We ran r2SCAN+rVV10 on Ca$_3$Pd$_{12}$Ag (111) (Im$\bar{3}$m, No. 229) and found that its WF is 4.0 eV. We ran r2SCAN+rVV10 on Cs2NaAsO3 (P2_13, no. 198) and found that its calculated electronic band gap is 2.8 eV.